Calculated properties

CaTi2SnO6 (Amm2) by r²SCANh => static dielectric constant 18.0
Sr3Ge2O7 (P21/c) by r²SCANh => static dielectric constant 8.8
Al₂Ba₃P₄ (Pnma) by HSEsol => static dielectric constant 17.6
AlAsO₃ (R3̄) by r²SCAN0 => static dielectric constant 6.1